Simulation summary

crystal; space group; case; functional; remark; result
wurtzite AlN; P63mc; B on Al's site next to a vacancy of N, net spin 1 μB at charge 0 and 0 μB at charge -1; DD-r²SCAN + one-dimensional multiphonon theory with HSE06 coupling; "a lower electronic state was found; one vibration describes it poorly; near or past the s-wave limit, so it only shows fast capture; depends on where the coupling is taken; such values missed their lab check badly, and real capture can be far faster"; direct non-radiative multiphonon capture cross-section for electrons at 300 K, defect initially in charge state 0 5e-13 cm²
hexagonal GaN; -; H–S defect pair (H(i)–S(N)), total spin moment of 0 μB in the +2 charge state and 1 μB in the +1 charge state; r²SCAN + one-dimensional multiphonon theory with HSE06 coupling; "one charge is never the lowest (negative U); the pair isn't bound at some charges; from an extrapolated curve; such values missed their lab check badly, and real capture can be far faster"; direct non-radiative multiphonon capture cross-section for electrons at 300 K, defect initially in charge state +2 5.2e-15 cm²
monoclinic HfO2; #14; vacancy–N defect pair (VO–NO), O sites: CN = 3 to Hf, d_avg = 2.08 Å, and CN = 3 to Hf, d_avg = 2.08 Å, M = 1 μB (q = +2), 0 μB (q = +1), metastable at q = +1; HSE06 + one-dimensional multiphonon theory; "one charge is never the lowest (negative U); the host also self-traps holes; such values missed their lab check badly, and real capture can be far faster"; "hole capture cross section by direct multiphonon emission at 300 K for the defect in charge state +1 1.9e-18 cm²; hole capture cross section by direct multiphonon emission at 150 K for the defect in charge state +1 1.3e-19 cm²; hole capture cross section by direct multiphonon emission at 450 K for the defect in charge state +1 7.8e-18 cm²; direct multiphonon hole capture coefficient at 300 K for the defect in charge state +1 1.2e-11 cm³/s; apparent activation energy Eσ for hole capture at charge +1, from the cross-section near 300 K 0.10 eV"
tetragonal SrTiO3; I4/mcm; Re on Ti's site, net spin 2 μB at charge +1 and 3 μB at charge 0; DD-r²SCAN + one-dimensional multiphonon theory with HSE06 coupling; "the carrier changes its orbital on the way; depends on the cell's size; may include a distortion of the host itself; from an extrapolated curve; such values missed their lab check badly, and real capture can be far faster"; hole capture cross section by direct multiphonon emission at 300 K for the defect in charge state 0 1.2e-21 cm²
monoclinic ZrO2; #14; Ba incorporated on the Zr sublattice (BaZr), total spin moment of 1 μB in the -1 charge state and 0 μB in the -2 charge state; HSE06 + one-dimensional multiphonon theory; "one charge is never the lowest (negative U); the host also self-traps holes; from an extrapolated curve; near or past the s-wave limit, so it only shows fast capture; depends on where the coupling is taken; such values missed their lab check badly, and real capture can be far faster"; "hole capture cross section by direct multiphonon emission at 300 K for the defect in charge state -2 7.2e-14 cm²; hole capture cross section by direct multiphonon emission at 150 K for the defect in charge state -2 1.3e-13 cm²; hole capture cross section by direct multiphonon emission at 450 K for the defect in charge state -2 5.1e-14 cm²; direct multiphonon hole capture coefficient at 300 K for the defect in charge state -2 4.6e-07 cm³/s; apparent activation energy Eσ for hole capture at charge -2, from the cross-section near 300 K -0.02 eV"
hexagonal La2O3; -; Si incorporated on the La sublattice (SiLa), total spin moment of 0 μB in the +1 charge state and 1 μB in the 0 charge state; HISS + one-dimensional multiphonon theory with HSE06 coupling; "one charge is never the lowest (negative U); depends on the cell's size; from an extrapolated curve; such values missed their lab check badly, and real capture can be far faster"; direct non-radiative multiphonon capture cross-section for electrons at 300 K, defect initially in charge state +1 1.3e-14 cm²
alpha-quartz SiO2; #154; As–Al defect pair (AsSi–AlSi), total spin moment of 1 μB in the -1 charge state and 0 μB in the -2 charge state; HSE06 + one-dimensional multiphonon theory; "one charge is never the lowest (negative U); the pair isn't bound at some charges; the repulsion is overstated; such values missed their lab check badly, and real capture can be far faster"; "direct non-radiative multiphonon capture cross-section for electrons at 300 K, defect initially in charge state -1 4e-19 cm²; direct non-radiative multiphonon capture cross-section for electrons at 150 K, defect initially in charge state -1 1.4e-20 cm²; direct non-radiative multiphonon capture cross-section for electrons at 450 K, defect initially in charge state -1 2e-18 cm²; direct multiphonon rate coefficient for electron capture at T = 300 K into the defect with initial charge q = -1 6.7e-12 cm³/s; thermal activation energy of σn near 300 K, electron capture at q = -1 0.11 eV"
4H-SiC; -; vacancy–Cl defect pair (VSi–ClC), hk pair with h on the C sublattice and k on the Si sublattice, net magnetic moment 1 μB when the charge is 0 and 0 μB when it is -1; HISS + one-dimensional multiphonon theory with HSE06 coupling; "other routes probably dominate; such values missed their lab check badly, and real capture can be far faster"; direct non-radiative multiphonon capture cross-section for electrons at 300 K, defect initially in charge state 0 9.7e-19 cm²
diamond cubic Si; #227; Si–Bi defect pair (Si(i)–Bi(Si)), total magnetic moment 1 μB for q = +2 and 0 μB for q = +1, metastable configuration at q = +1; DD-r²SCAN + one-dimensional multiphonon theory with HSE06 coupling; "one charge is never the lowest (negative U); it has rearranged away from the named sites; the pair isn't bound at some charges; from an extrapolated curve; such values missed their lab check badly, and real capture can be far faster"; hole capture cross section by direct multiphonon emission at 300 K for the defect in charge state +1 1.1e-16 cm²
beta-Si3N4; #176; vacancy–B defect pair (VN–BSi), 3-fold Si-coordinated N site, mean distance 1.73 Å, total magnetic moment 0 μB for q = +2 and 1 μB for q = +1; r²SCAN + one-dimensional multiphonon theory with HSE06 coupling; "one charge is never the lowest (negative U); the carrier changes its orbital on the way; from an extrapolated curve; other routes probably dominate; such values missed their lab check badly, and real capture can be far faster"; direct non-radiative multiphonon capture cross-section for electrons at 300 K, defect initially in charge state +2 6e-20 cm²
bixbyite In2O3; -; Te incorporated on the O sublattice (TeO), total magnetic moment 0 μB for q = +6 and 1 μB for q = +5, metastable configuration at q = +6; DD-r²SCAN + one-dimensional multiphonon theory with HSE06 coupling; "it has rearranged away from the named sites; a lower state was found; one charge is never the lowest (negative U); an unsure charge correction; one vibration describes it poorly; from an extrapolated curve; other routes probably dominate; such values missed their lab check badly, and real capture can be far faster"; direct non-radiative multiphonon capture cross-section for electrons at 300 K, defect initially in charge state +6 5.2e-15 cm²
alpha-Al2O3; -; N incorporated on the O sublattice (NO), total spin moment of 1 μB in the +2 charge state and 0 μB in the +1 charge state; HSE06 + one-dimensional multiphonon theory; "the spin is unsure; such values missed their lab check badly, and real capture can be far faster"; "hole capture cross section by direct multiphonon emission at 300 K for the defect in charge state +1 9.8e-19 cm²; hole capture cross section by direct multiphonon emission at 150 K for the defect in charge state +1 1.2e-19 cm²; hole capture cross section by direct multiphonon emission at 450 K for the defect in charge state +1 2.6e-18 cm²; direct multiphonon hole capture coefficient at 300 K for the defect in charge state +1 7.8e-12 cm³/s; apparent activation energy Eσ for hole capture at charge +1, from the cross-section near 300 K 0.07 eV"
beta-Ga2O3; -; vacancy–Zr defect pair (VO–ZrGa), mean bond lengths 2.00 Å to the 6 O neighbours of the Ga site and 1.87 Å to the 3 Ga neighbours of the O site, net magnetization 0 μB at charge +1 and 1 μB at charge 0; HISS + one-dimensional multiphonon theory with HSE06 coupling; "the pair isn't bound at some charges; other routes probably dominate; such values missed their lab check badly, and real capture can be far faster"; direct non-radiative multiphonon capture cross-section for electrons at 300 K, defect initially in charge state +1 3.9e-20 cm²
zinc-blende GaP; -; vacancy on the Ga sublattice (VGa), total spin moment of 1 μB in the -2 charge state and 0 μB in the -3 charge state; HISS + one-dimensional multiphonon theory with HSE06 coupling; "from an extrapolated curve; other routes probably dominate; such values missed their lab check badly, and real capture can be far faster"; direct non-radiative multiphonon capture cross-section for electrons at 300 K, defect initially in charge state -2 4.8e-24 cm²
InGaZnO4; P2/m; Ga on Zn's site next to a vacancy of In, with its cations ordered, on the In site with 6 O neighbours at a mean 2.19 Å, net spin 1 μB at charge -1 and 0 μB at charge -2; r²SCAN + one-dimensional multiphonon theory with HSE06 coupling; "from an extrapolated curve; near or past the s-wave limit, so it only shows fast capture; such values missed their lab check badly, and real capture can be far faster"; hole capture cross section by direct multiphonon emission at 300 K for the defect in charge state -2 9.6e-14 cm²